Simulation summary

Q: What does DFT (PBEsol) give for a (101) slab of tetragonal Ga6 K1 Pt1 (space group P4/mmm, No. 123)?
A: The surface energy is 0.76 J/m².

Q: What does r²SCAN+rVV10 give for a (011) slab of orthorhombic Ag5 Bi1 Cs12 Cu1 Ta5 Te24 (space group F222, No. 22)?
A: The surface energy is 0.24 J/m².